The neutral point defect V_{Te} in Ac2SnTe (I4_1/amd, #141) was studied in r²SCAN+rVV10, where its M_tot(with vacancy) − M_tot(pristine) equals 0.00 μB.

Within DFT-r2SCAN, a neutral Al vacancy in Al4GeC4 (P63mc) is found to have a M_tot(with vacancy) − M_tot(pristine) of 1.19 μB.

Within r²SCAN+rVV10, a neutral Si vacancy in MgSiF6 (R-3) is found to have a M_tot(with vacancy) − M_tot(pristine) of 2 μB.

The neutral point defect V_{Ga} in chalcopyrite GaLiTe2 (I-42d, #122) was studied in r²SCAN+rVV10, where its M_tot(with vacancy) − M_tot(pristine) equals 1 μB.

The neutral point defect V_{N} in FeMn2N8Sr8 (C2/m, #12) was studied in DFT-r2SCAN, where its M_tot(with vacancy) − M_tot(pristine) equals 1 μB.

A neutral Se vacancy in La2HfSe5 (Pnma) was studied in r²SCAN+rVV10, where its M_tot(with vacancy) − M_tot(pristine) equals 0.00 μB.

Within DFT-r2SCAN, the neutral point defect V_{O} in AlNbO4 (I4_1md, #109) is found to have a M_tot(with vacancy) − M_tot(pristine) of 1.59 μB.

The neutral point defect V_{Cd} in CdK2Te2 (Ibam, #72) was studied in r²SCAN+rVV10, where its M_tot(with vacancy) − M_tot(pristine) equals 0.00 μB.

A neutral Ca vacancy in CaAg2Zn3 (P6/mmm) was studied in DFT-PBEsol, where its M_tot(with vacancy) − M_tot(pristine) equals 0.00 μB.

The neutral point defect V_{O} in rutile GeO2 was studied in r²SCANh, where its M_tot(with vacancy) − M_tot(pristine) equals 0.00 μB.

The neutral point defect V_{O} in Mn3O6W (R3, #146) was studied in r²SCAN+U, where its M_tot(with vacancy) − M_tot(pristine) equals 0.00 μB.

The neutral point defect V_{Ag} in Ag2HgSe4Si (Pmn2_1, #31) was studied in DFT-r2SCAN, where its M_tot(with vacancy) − M_tot(pristine) equals 0.00 μB.

The neutral point defect V_{Bi} in BiO6SbSr (P312, #149) was studied in DFT-r2SCAN, where its M_tot(with vacancy) − M_tot(pristine) equals 1 μB.

The neutral point defect V_{O} in rutile HfO2 (P4_2/mnm, #136) was studied in DFT-r2SCAN, where its M_tot(with vacancy) − M_tot(pristine) equals 0.00 μB.

A neutral O vacancy in Sr3Al2O6 (R3c) was studied in DFT-r2SCAN, where its M_tot(with vacancy) − M_tot(pristine) equals 0.00 μB.

The neutral point defect V_{Ti} in ilmenite-type MgO3Ti was studied in DFT-r2SCAN, where its M_tot(with vacancy) − M_tot(pristine) equals 0.00 μB.

The neutral point defect V_{N} in N8Pr7U (Fm-3m, #225) was studied in r²SCAN+rVV10 (remark: 4f moments left out), where its M_tot(with vacancy) − M_tot(pristine) equals -1.14 μB.

Within r²SCAN+rVV10, the neutral point defect V_{Se} in Ag2CdS3SeSn (Cm, #8) is found to have a M_tot(with vacancy) − M_tot(pristine) of 0.00 μB.

The neutral point defect V_{O} in K2NiF4-type HfO4Sr2 was studied in DFT-r2SCAN, where its M_tot(with vacancy) − M_tot(pristine) equals 0.00 μB.

Within DFT-r2SCAN, the neutral point defect V_{Si} in O4SiZn2-III is found to have a M_tot(with vacancy) − M_tot(pristine) of 0.00 μB.

The neutral point defect V_{Mn} in Al5Mn24 (I-43m, #217) was studied in DFT-r2SCAN, where its M_tot(with vacancy) − M_tot(pristine) equals 1.86 μB.

The neutral point defect V_{S} in AsAuPtS2 (Cmc2_1, #36) was studied in DFT-r2SCAN, where its M_tot(with vacancy) − M_tot(pristine) equals 0.00 μB.

The neutral point defect V_{Pt} in CdPtSi (Pnma, #62) was studied in DFT-r2SCAN, where its M_tot(with vacancy) − M_tot(pristine) equals 0.00 μB.

Within DFT-r2SCAN, a neutral N vacancy in Zr8N5 (C2/m) is found to have a M_tot(with vacancy) − M_tot(pristine) of 0.00 μB.